Calculated properties

SnPdNi₂ (Fm-3m) was studied in GGA-PBE, where its average volume per atom equals 14.3 Å3/atom. Within GGA-PBE, ordered NiGe₀.₅Si₀.₅ (P2₁) is found to have a density of electronic states g(E) within roughly 0.2 eV on either side of the Fermi level of 0.367 states/eV per atom.